Calculated properties

Q: What does PBE give for zirconium titanate (P-4m2)?
A: The lattice constant a is 3.510 Å, the lattice constant c is 5.270 Å, the density is 5.195 g/cm³ and the mean distance to the nearest neighbour is 1.987 Å.
Experiment gives ZrTiO4 (orthorhombic, Pbcn) a density of 5.15 g/cm³ (theoretical density from unit cell).